Calculated properties

| Formula | Symmetry | System | experiment | Functional | Remark | Result |
|---|---|---|---|---|---|---|
| zinc-blende AlP | F-43m | +1.5% shear strain between [001] and [110] | unstrained AlP (F-43m): smallest direct gap 3.56 eV (300 K) | PBE+D4 | - | calculated direct band gap 3.273 eV |
| zinc-blende GaAs | F-43m | +2.4% uniaxial strain along [110], other dimensions held | unstrained GaAs (zincblende, F-43m): band gap 1.4 eV | rSCAN | - | calculated direct band gap 0.650 eV |
| LaAuGe | P63mc | - | - | r2SCAN+D3(BJ)-ATM | doubtful | near-Fermi-level density of states (DOS, window half-width ≈ 0.2 eV) 0.179 states/eV per atom |
| AsNbSi | P4/nmm, tetragonal | (001)-plane biaxial strain: +2%, cell clamped out of plane | - | DFT-PBE | - | near-Fermi-level density of states (DOS, window half-width ≈ 0.2 eV) 0.274 states/eV per atom; strain-induced change in total energy 14.53 meV per atom; ⟨σ_∥⟩ (tension positive) 6.700 GPa |